| formula | space group | system | functional | result |
|---|---|---|---|---|
| NbMo2Pt | P42/mmc | neutral Mo-on-Pt antisite, 32-atom cell | r²SCAN+SOC | density of states within about 0.4 eV of the Fermi energy 0.979 states/eV per atom |
| Na3Ba3AsSb2 | - | (10-10)-cut slab, slab thickness of about 7 Å, indexed in the ordered cell, Ba atoms nearest the surface replaced with Sr | DFT (PBEsol) | VBM depth below vacuum 3.3 eV |